{"compound": "Na2PdCl6", "system": "sheet", "method": "DFT-PBEsol", "electron affinity [eV]": 5.83}
{"compound": "tetragonal perovskite CsSrCl₃", "system": "(100) facet, thickness t = 11.6 Å", "method": "MS1", "electron affinity [eV]": 1.60}
{"compound": "BaAl2Sn2", "space_group": "P4/nmm", "system": "(100) surface, 5.1 Å film", "method": "DFT (r2SCAN)", "remark": "doubtful", "DOS near E_F (about ±0.2 eV) [states/eV per atom]": 0.395}
{"compound": "Ti4FeNi", "space_group": "P4/mmm", "system": "(101) surface, 11.3 Å film", "method": "PET-OMat-S (machine-learned potential)", "surface energy γ [J/m²]": 2.11}
{"compound": "Ta₃In₂Se₆", "space_group": "R32, rhombohedral", "system": "(101̄1) facet, thickness t = 5.0 Å", "method": "vdW-DF3-opt1", "remark": "doubtful", "vacuum work function [eV]": 4.52}
{"compound": "TaTe₅", "space_group": "Cmcm, orthorhombic", "system": "neutral vacant tellurium site (6-fold site), supercell size: 36 atoms, chemical potential limit: Ta-rich", "method": "TM", "remark": "doubtful: it includes the strain energy of another functional's geometry", "energy of formation [eV]": 0.47}
{"compound": "NiAsS", "space_group": "Pca21", "system": "(100) surface, 11.2 Å film", "method": "hybrid DFT (HSE06)", "remark": "doubtful: it includes the strain energy of another functional's geometry", "surface energy γ [J/m²]": 0.31}
{"compound": "LaTiNi₂Ge₂", "space_group": "P3̄m1, trigonal", "method": "DFT (r2SCAN)", "cell parameter a [Å]": 4.109, "lattice parameter c [Å]": 7.103, "volumetric mass density [g/cm3]": 7.184, "mean NN distance [Å]": 2.563, "minimum distance between any two atoms [Å]": 2.402}
{"compound": "Pd₁₄InSb", "space_group": "P4/mmm, tetragonal", "system": "neutral vacant palladium site (site 1 of 5), simulation box of 32 atoms", "method": "hybrid DFT (HSE06)", "DOS near E_F (about ±0.4 eV) [states/eV per atom]": 0.729}
{"compound": "HfTi2N2", "space_group": "Immm", "system": "(100) surface, 7.7 Å film", "method": "hybrid DFT (HSE06)", "DOS near E_F (about ±0.2 eV) [states/eV per atom]": 0.551}
{"compound": "V₈Mo", "space_group": "I4/mmm, tetragonal", "system": "(101) facet, thickness t = 8.5 Å", "method": "DFT-PBEsol", "surface energy γ [J/m²]": 2.91}
{"compound": "Fe4Pd4Ni", "space_group": "I4/mmm", "system": "(110) surface, 11.4 Å film", "method": "HSEsol", "remark": "doubtful: the cells may be in different spin or electronic states, so their differences needn't come from the stated change", "magnetization M [μ_B/atom]": 1.72}
{"compound": "LiH₂OCl", "space_group": "Pmma, orthorhombic", "system": "sulfur-for-chlorine substitution, 1 in every 8 substituted", "method": "DSH", "remark": "doubtful", "calculated largest eigenvalue gap in the neighborhood of the Fermi level [eV]": 4.540}
{"compound": "YRhInGa₄", "space_group": "P4/mmm, tetragonal", "system": "copper-for-gallium substitution, 1 in every 16 substituted", "method": "DFT (r2SCAN)", "DOS near E_F (about ±0.4 eV) [states/eV per atom]": 0.286}
{"compound": "ZnCd₅Se₃S₃", "space_group": "Pm, monoclinic", "method": "DFT-PBEsol", "remark": "doubtful", "static ε_r": 11.1}
{"compound": "Mn₂CuAs₂O₈", "space_group": "P1̄, triclinic", "system": "(001) facet, thickness t = 18.5 Å", "method": "HSE12", "electron affinity [eV]": 3.93}
{"compound": "B₆As₅Sb", "space_group": "Pm, monoclinic", "system": "gallium-for-boron substitution (site 6 of 6), 1 in every 24 substituted", "method": "DFT (r2SCAN)", "cell parameter a [Å]": 6.009, "b lattice parameter [Å]": 3.465, "lattice parameter c [Å]": 8.492, "average distance from the dopant site to its 4 nearest neighbors [Å]": 2.321, "relative variation of the volume per atom [%]": 2.320}
{"compound": "ScSCl", "space_group": "Pmmn", "system": "sheet, 3 layers", "method": "HSE06+D3", "valence band maximum below the vacuum level [eV]": 7.39}
{"compound": "TaSSe", "space_group": "R3m, rhombohedral", "system": "free-standing 2D crystal, number of layers: 1", "method": "PET-OMat-S (machine-learned potential)", "remark": "doubtful: it includes the strain energy of another functional's geometry", "E_form [eV per atom]": -0.94}
{"compound": "Ag₇In₂Ga₂Sn", "space_group": "Cmmm, orthorhombic", "system": "cadmium-for-silver substitution (next to 8 Ag and 4 Sn), 1 in every 14 substituted", "method": "r²SCAN+SOC", "DOS near E_F (about ±0.4 eV) [states/eV per atom]": 0.297}
{"compound": "Ti₃Cu₄Ge₂", "space_group": "P31m, trigonal", "system": "neutral germanium antisite on the copper site (12-fold site), simulation box of 27 atoms", "method": "DFT (LDA)", "DOS near E_F (about ±0.4 eV) [states/eV per atom]": 0.608}
{"compound": "LaIrIn₂", "space_group": "Cmcm, orthorhombic", "system": "(001) facet, thickness t = 8.1 Å", "method": "r²SCAN+SOC", "vacuum work function [eV]": 3.85}
{"compound": "ZnIn₄P₄S", "space_group": "R3m, rhombohedral", "system": "(112̄0) facet, thickness t = 4.1 Å", "method": "DFT-PBEsol", "surface energy γ [J/m²]": 0.52}
{"compound": "CV₂", "system": "slab model of the (110) surface, thickness ≈ 7 Å", "method": "DFT-PBEsol", "DOS near E_F (about ±0.2 eV) [states/eV per atom]": 0.959}